* Ba3Ca4Ag4 [Immm, orthorhombic]: r²SCAN elastic stiffness constant C44 7.0 GPa, elastic stiffness constant C55 9.8 GPa, elastic stiffness constant C66 13.9 GPa
* CdSO4·H2O [P21/c, monoclinic]: r²SCAN elastic stiffness constant C44 18.2 GPa, elastic stiffness constant C55 26.6 GPa, elastic stiffness constant C66 26.2 GPa, elastic stiffness constant C15 17.0 GPa, elastic stiffness constant C25 -5.8 GPa, elastic stiffness constant C35 -0.3 GPa
* Sr2PdIn3 [Cm, monoclinic]: r²SCAN elastic stiffness constant C11 63.8 GPa, elastic stiffness constant C12 31.8 GPa, elastic stiffness constant C13 31.4 GPa, elastic stiffness constant C22 90.1 GPa, elastic stiffness constant C23 35.3 GPa, elastic stiffness constant C33 69.1 GPa
* ScHf3Ge4 [Pm, monoclinic]: r²SCAN elastic stiffness constant C11 249 GPa, elastic stiffness constant C12 65.4 GPa, elastic stiffness constant C13 78.4 GPa, elastic stiffness constant C22 193 GPa, elastic stiffness constant C23 103 GPa, elastic stiffness constant C33 194 GPa
* SrAs2 [P21/m]: r2SCAN+rVV10 elastic stiffness constant C44 36.1 GPa, elastic stiffness constant C55 20.6 GPa, elastic stiffness constant C66 38.7 GPa, elastic stiffness constant C15 -9.1 GPa, elastic stiffness constant C25 10.2 GPa, elastic stiffness constant C35 -5.8 GPa
* FeSeO4 [Cmcm, orthorhombic]: r2SCAN+U elastic stiffness constant C11 177 GPa, elastic stiffness constant C12 54.8 GPa, elastic stiffness constant C13 57.8 GPa, elastic stiffness constant C22 93.0 GPa, elastic stiffness constant C23 37.8 GPa, elastic stiffness constant C33 76.0 GPa
* BaLaCuS3 [Pnma, orthorhombic]: r²SCAN elastic stiffness constant C11 111 GPa, elastic stiffness constant C12 38.1 GPa, elastic stiffness constant C13 48.8 GPa, elastic stiffness constant C22 113 GPa, elastic stiffness constant C23 48.5 GPa, elastic stiffness constant C33 94.1 GPa
* CaY15O24 [C2, monoclinic]: r²SCAN elastic stiffness constant C11 232 GPa, elastic stiffness constant C12 112 GPa, elastic stiffness constant C13 89.5 GPa, elastic stiffness constant C22 206 GPa, elastic stiffness constant C23 111 GPa, elastic stiffness constant C33 223 GPa